Compound & System & Method & Remark & Result \\
\hline
pristine MgO(100) & ordered monolayer of the thiol C12H26S (R-SH → RS* + H*, R = dodecyl, H* on a surface anion) & rev-vdW-DF2 & this kind of calculation missed its lab check; at one density or more, protons moved, so the layer isn't quite the equation's product & packing density with the lowest energy per molecule (out of 3.25, 3.79 and 4.55) 3.25 molecules/nm² \\
clean (001) surface of monoclinic HfO$_{2}$ & ordered monolayer of the carboxylic acid C7HF5O2 (R-COOH → RCOO* + H*, R = pentafluorophenyl, H* on a surface anion) & rev-vdW-DF2 & this kind of calculation missed its lab check; at one density or more, includes a rearrangement of the surface; at one density or more, the reference surface relaxed to a lower form & packing density with the lowest energy per molecule (out of 1.9, 2.53 and 3.79) 2.53 molecules/nm² \\
4H-SiC(0001), with one OH on each top Si atom & ordered monolayer of the aminosilane C16H37NSi (O-H* + R-SiMe2(NMe2) → O-SiMe2R* + HNMe2, R = dodecyl) & BEEF-vdW on rev-vdW-DF2 geometries & this kind of calculation missed its lab check; on the hexagonally stacked one of this polytype's two terraces; at one density or more, the reference surface relaxed to a lower form & packing density with the lowest energy per molecule (out of 2.04, 2.44 and 3.05) 2.04 molecules/nm² \\
pristine ZrN(100) & ordered monolayer of the thiol C4H10S (R-SH → RS* + ½ H2, R = butyl) & r²SCAN+rVV10 on rev-vdW-DF2 geometries & this kind of calculation missed its lab check & packing density with the lowest energy per molecule (out of 3.18, 3.82 and 4.77) 3.18 molecules/nm² \\
clean (001) surface of monoclinic ZrO$_{2}$ & ordered monolayer of the thiol C4H10S (R-SH → RS* + H*, R = butyl, H* on a surface anion) & rev-vdW-DF2 & this kind of calculation missed its lab check & packing density with the lowest energy per molecule (out of 2.48 and 3.73) 2.48 molecules/nm² \\
pristine AlN(10-10) & ordered monolayer of the amine C8H19N (R-NH2 → RNH2*, R = octyl) & optB88-vdW on rev-vdW-DF2 geometries & this kind of calculation missed its lab check; at one density or more, protons moved, so the layer isn't quite the equation's product & packing density with the lowest energy per molecule (out of 2.59, 3.24 and 4.32) 3.24 molecules/nm² \\
clean Pd(111) single-crystal surface & ordered monolayer of the carboxylic acid C19H38O2 (R-COOH → RCOO* + ½ H2, R = octadecyl) & rev-vdW-DF2 & this kind of calculation missed its lab check; r2SCAN+rVV10's magnetism here may be an artefact & packing density with the lowest energy per molecule (out of 3.81, 4.36 and 5.09) 4.36 molecules/nm² \\
bare Ru(10-10) & ordered monolayer of the carboxylic acid C5H10O2 (R-COOH → RCOO* + ½ H2, R = butyl) & optB88-vdW on rev-vdW-DF2 geometries & this kind of calculation missed its lab check & packing density with the lowest energy per molecule (out of 3.49 and 4.36) 4.36 molecules/nm² \\
pristine (10-10) surface of wurtzite ZnO & ordered monolayer of the thiol C11H24OS (R-SH → RS* + H*, R = 11-hydroxyundecyl, H* on a surface anion) & r²SCAN+rVV10 on rev-vdW-DF2 geometries & this kind of calculation missed its lab check & packing density with the lowest energy per molecule (out of 2.98, 3.98 and 4.47) 2.98 molecules/nm² \\
clean Ag(111) single-crystal surface & ordered monolayer of C6H6O (R-OH → RO* + ½ H2, R = phenyl) & rev-vdW-DF2 & this kind of calculation missed its lab check & packing density with the lowest energy per molecule (out of 3.47, 3.97 and 4.63) 4.63 molecules/nm² \\
bare Co(0001) & ordered monolayer of the carboxylic acid C12H22O2 (R-COOH → RCOO* + ½ H2, R = undec-10-enyl) & BEEF-vdW on rev-vdW-DF2 geometries & this kind of calculation missed its lab check & packing density with the lowest energy per molecule (out of 3.81, 4.76 and 5.44) 3.81 molecules/nm² \\
bare α-Al$_{2}$O$_{3}$(1-102) slab & ordered monolayer of the sulfonic acid C12H26O3S (R-SO3H → RSO3* + H*, R = dodecyl, H* on a surface anion) & rev-vdW-DF2 & this kind of calculation missed its lab check & packing density with the lowest energy per molecule (out of 2.74 and 4.11) 4.11 molecules/nm² \\
pristine TiC(100) & ordered monolayer of the amine C8H19N (R-NH2 → RNH2*, R = octyl) & rev-vdW-DF2 & this kind of calculation missed its lab check & packing density with the lowest energy per molecule (out of 3.57, 4.29 and 5.36) 3.57 molecules/nm² \\
pristine NiAl(110) & ordered monolayer of the thiol C10H5F17S (R-SH → RS* + ½ H2, R = 1H,1H,2H,2H-perfluorodecyl) & rev-vdW-DF2 & this kind of calculation missed its lab check & packing density with the lowest energy per molecule (out of 2.47, 2.89 and 3.46) 3.46 molecules/nm² \\
clean Mo(110) single-crystal surface & ordered monolayer of the thiol C7H8S (R-SH → RS* + ½ H2, R = benzyl) & rev-vdW-DF2 & this kind of calculation missed its lab check & packing density with the lowest energy per molecule (out of 3.58, 4.09 and 4.77) 3.58 molecules/nm² \\
bare WC(0001), ending in W & ordered monolayer of the phosphonic acid C12H27O3P (R-PO(OH)2 → RPO3H* + ½ H2, R = dodecyl) & optB88-vdW on rev-vdW-DF2 geometries & this kind of calculation missed its lab check & packing density with the lowest energy per molecule (out of 3.42, 3.9 and 4.55) 4.55 molecules/nm² \\
α-SiO$_{2}$(0001) (quartz) bearing 9.7 geminal Si-OH groups per nm² & ordered monolayer of the aminosilane C15H36N2Si (O-H* + R-SiMe2(NMe2) → O-SiMe2R* + HNMe2, R = 11-aminoundecyl) & r²SCAN+rVV10 on rev-vdW-DF2 geometries & this kind of calculation missed its lab check & packing density with the lowest energy per molecule (out of 1.95, 2.44 and 3.25) 1.95 molecules/nm² \\
clean W(110) single-crystal surface & ordered monolayer of the phosphonic acid C7H9O3P (R-PO(OH)2 → RPO3H* + ½ H2, R = benzyl) & optB88-vdW on rev-vdW-DF2 geometries & this kind of calculation missed its lab check & packing density with the lowest energy per molecule (out of 3.54, 4.04 and 4.72) 4.04 molecules/nm² \\
clean Rh(111) single-crystal surface & ordered monolayer of the thiol C11H24S (R-SH → RS* + ½ H2, R = undecyl) & BEEF-vdW on rev-vdW-DF2 geometries & this kind of calculation missed its lab check & packing density with the lowest energy per molecule (out of 4.02, 4.6 and 5.36) 4.02 molecules/nm² \\
clean rutile GeO$_{2}$(110) slab & ordered monolayer of the alcohol C4H10O (R-OH → RO* + H*, R = butyl, H* on a surface anion) & rev-vdW-DF2 & this kind of calculation missed its lab check; sensitive to the slab's thickness; at one density or more, protons moved, so the layer isn't quite the equation's product & packing density with the lowest energy per molecule (out of 2.8, 3.74 and 4.2) 2.80 molecules/nm² \\
pristine RuAl(110) & ordered monolayer of the phosphonic acid C12H11O3P (R-PO(OH)2 → RPO3H* + ½ H2, R = biphenyl-4-yl) & BEEF-vdW on rev-vdW-DF2 geometries & this kind of calculation missed its lab check; r2SCAN+rVV10's magnetism here may be an artefact & packing density with the lowest energy per molecule (out of 3.19 and 3.99) 3.19 molecules/nm² \\